Simulation summary

At the DFT-PBE level, the tetragonal barium tungstate(110) surface (I41/amd) (film thickness 11.3 Å) shows an E_surf of 0.5 J m⁻².
According to PBE+D3(BJ), monoclinic Ta2PdSe6 (C2/m) has a density of states at the Fermi level of 0.189 states/eV per atom.
According to DFT-PBEsol, the orthorhombic PdNiGe2(100) surface (Pmn21) (film thickness 7.0 Å) has an E_surf of 1.5 J m⁻².
At the DFT-PBE level, Cu substituting for Zn (site 1 of 3) in CdZn5O6 (Pmm2) (1 in 10) shows a total magnetization of the cell of 1.063 Bohr magnetons and a largest on-site spin moment of 0.582 Bohr magnetons.
At the SevenNet-0 (machine-learned potential) level, monoclinic Si3C2Ge (C2) shows a lowest zone-centre optic mode frequency (negative when imaginary) of 108.6 1/cm.
According to PET-OMAD-S (machine-learned potential), a Pd-for-Au substitution in cubic Ti6IrAu (Pm-3) (on 1 of 4 sublattice sites) has a substitutional energy of 0.1 eV.
According to DFT-PBE, the trigonal Al3PAsSb(11-20) surface (P3m1) (film thickness 4.1 Å) has an electron affinity χ of 3.7 eV.
At the MACE-MPA-0+D3(BJ) (machine-learned potential) level, TiSiN2O (Cc) (remark: doubtful: it relaxed to a cell whose proportions differ from the given one's by over 8%) shows a θD from the mean sound velocity of 580.4 K.
When GaSe (phase not stated) is measured, the formation enthalpy is -38 kcal/mol, or -0.824 eV/atom (298 K). According to PBE+D3(BJ), β-GaSe (P63/mmc) has an enthalpy of formation of -0.6 eV per atom.
According to DFT-PBE, the orthorhombic AuIn4(110) surface (Ccce) (film thickness 8.6 Å) has a ⟨dNN⟩ of 2.830 Å, a z_max − z_min of the slab's atomic positions of 7.423 Å and a shortest interatomic contact of 2.807 Å.
At the DFT-PBEsol level, the monoclinic PtCu3(010) surface (C2/m) (film thickness 4.1 Å) shows an E_surf of 2.1 J m⁻².
According to DFT-PBEsol, neutral interstitial Se in trigonal Cd3SSeTe (P3m1) (24-atom supercell, referenced to the pure elements) has a defect formation enthalpy ΔHf of 1.4 eV.
At the PBE+D3(BJ) level, the trigonal LiBSe2(11-20) surface (P3m1) (film thickness 7.0 Å) shows an electron affinity χ of 3.4 eV.
At the DFT-PBEsol level, orthorhombic Fe2Ni (Immm) shows a DOS within ~0.4 eV of EF of 1.011 states/eV per atom, a degree of spin polarisation around EF of -35.97 % and a largest on-site spin moment of 2.553 Bohr magnetons.
At the rev-vdW-DF2 level, hexagonal LaPtIn (P-62m) shows a DOS within ~0.4 eV of EF of 0.663 states/eV per atom.
According to PET-OMat-S (machine-learned potential), a neutral Si antisite on the Ti site in orthorhombic titanium monosilicide (Cmmm) (32-atom host supercell, Si-rich regime) has a defect formation enthalpy ΔHf of 0.2 eV.
At the DFT-r2SCAN level, the tetragonal Ga2AlP3(100) surface (I-4m2) (film thickness 3.9 Å) shows an electron affinity χ of 3.7 eV.
At the DFT-HSE06 level, the trigonal NaCuCl2(11-20) surface (P3m1) (film thickness 6.1 Å) shows an electron affinity χ of 2.2 eV.
According to DFT-PBE, the tetragonal Ti2NbN3(001) surface (I4/mmm) (film thickness 19.4 Å) has a ⟨dNN⟩ of 2.102 Å, a z_max − z_min of the slab's atomic positions of 17.40 Å and a shortest interatomic contact of 2.040 Å.
At the DFT-r2SCAN level, a Cu-for-Ni substitution in B20 nickel monosilicide (dopant: Cu, 6.25%) shows a length of lattice vector a of 4.480 Å, an average distance from the dopant site to its 7 nearest neighbors of 2.450 Å and an atomic volume change ΔΩ/Ω0 of 0.942 %.
At the PBE+D3(BJ) level, neutral interstitial Na in ferroelectric sodium nitrite (32-atom supercell, referenced to the pure elements) (remark: doubtful: it includes the strain energy of another functional's geometry) shows a defect formation enthalpy ΔHf of 0.0 eV.
At the PET-OMat-S (machine-learned potential) level, orthorhombic TaNbC2 (Pmm2) shows a mean atomic volume of 12 Å^3/atom.
According to DFT-r2SCAN, a neutral N-site vacancy (site 3 of 8) in monoclinic GaAl7N8 (Pm) (32-site supercell) (remark: doubtful) has a total magnetization of the cell of 0.500 Bohr magnetons and a largest on-site spin moment of 0.027 Bohr magnetons.
At the PBE+D3 level, BeZnGe2As2P2 (C2) shows a mean atomic volume of 20 Å^3/atom.